Calculated properties

optB86b-vdW run on bilayer of PtSSe (S-Pt-Se from the bottom) on PtSSe (Se-Pt-S from the bottom) sliding from AcB CaB to AcB AbC stacking, anion positions in capital letters, lowest atomic plane first (remark: not checked against measurements; sensitive to the choice of valence shells) finished: energy of a shear domain wall (Frenkel-Kontorova model) = 0.926 eV/nm, energy of a tensile domain wall (Frenkel-Kontorova model) = 1.538 eV/nm, width of a tensile domain wall (Frenkel-Kontorova model) = 4.58 nm
LDA run on two-layer WSSe stack with atomic planes Se, W, S, S, W, Se from bottom to top, under interlayer sliding from AbA BcB into AbA CaC stacking, compressed along the stacking direction at 1 GPa, stacking written bottom first, anions in caps (remark: not checked against measurements) finished: energy of a shear domain wall (Frenkel-Kontorova model) = 1.305 eV/nm, energy of a tensile domain wall (Frenkel-Kontorova model) = 2.048 eV/nm, width of a tensile domain wall (Frenkel-Kontorova model) = 5.06 nm
r²SCAN+rVV10 run on bilayer of H-MoSTe (S-Mo-Te from the bottom) on H-MoSTe (Te-Mo-S from the bottom) sliding from AbA BcB to AbA CaC stacking, anion positions in capital letters, lowest atomic plane first (remark: not checked against measurements) finished: energy of a shear domain wall (Frenkel-Kontorova model) = 0.925 eV/nm, energy of a tensile domain wall (Frenkel-Kontorova model) = 1.478 eV/nm, width of a tensile domain wall (Frenkel-Kontorova model) = 6.03 nm
LDA run on bilayer of α-In2Se3-type Al2Se3 (fourfold side up) on α-In2Se3-type Al2Se3 (fourfold side down) sliding from AbBcA BaCcB to AbBcA CbAaC stacking, anion positions in capital letters, lowest atomic plane first (remark: not checked against measurements) finished: energy of a shear domain wall (Frenkel-Kontorova model) = 0.729 eV/nm, energy of a tensile domain wall (Frenkel-Kontorova model) = 1.239 eV/nm, width of a tensile domain wall (Frenkel-Kontorova model) = 7.89 nm
rev-vdW-DF2 run on two-layer MoSSe stack with atomic planes S, Mo, Se, Se, Mo, S from bottom to top, under interlayer sliding from AbA BcB into AbA CaC stacking, compressed along the stacking direction at 4 GPa, stacking written bottom first, anions in caps (remark: not checked against measurements; sensitive to the choice of valence shells) finished: energy of a shear domain wall (Frenkel-Kontorova model) = 1.434 eV/nm, energy of a tensile domain wall (Frenkel-Kontorova model) = 2.300 eV/nm, width of a tensile domain wall (Frenkel-Kontorova model) = 3.95 nm
rev-vdW-DF2 run on AbbA BccB → AbbA CaaC sliding of GaSe-type Ga2SSe (S-Ga-Ga-Se from the bottom) on GaSe-type Ga2SSe (Se-Ga-Ga-S from the bottom), anion positions in capital letters, lowest atomic plane first (remark: not checked against measurements; sensitive to the choice of valence shells) finished: energy of a shear domain wall (Frenkel-Kontorova model) = 0.707 eV/nm, energy of a tensile domain wall (Frenkel-Kontorova model) = 1.135 eV/nm, width of a tensile domain wall (Frenkel-Kontorova model) = 6.52 nm
LDA run on AbbA BccB → AbbA CaaC sliding of GaSe-type In2SeTe (Se-In-In-Te from the bottom) on GaSe-type In2SeTe (Te-In-In-Se from the bottom), anion positions in capital letters, lowest atomic plane first (remark: not checked against measurements) finished: energy of a shear domain wall (Frenkel-Kontorova model) = 0.791 eV/nm, energy of a tensile domain wall (Frenkel-Kontorova model) = 1.307 eV/nm, width of a tensile domain wall (Frenkel-Kontorova model) = 4.75 nm
optB86b-vdW run on parallel-aligned 2L GaSe under interlayer sliding from AbbA-BccB to AbbA-CaaC stacking, biaxial strain of -2%, stacking sequence read from the bottom up, capital letters denote anions (remark: not checked against measurements; sensitive to the choice of valence shells) finished: energy of a shear domain wall (Frenkel-Kontorova model) = 0.661 eV/nm, energy of a tensile domain wall (Frenkel-Kontorova model) = 1.087 eV/nm, width of a tensile domain wall (Frenkel-Kontorova model) = 7.41 nm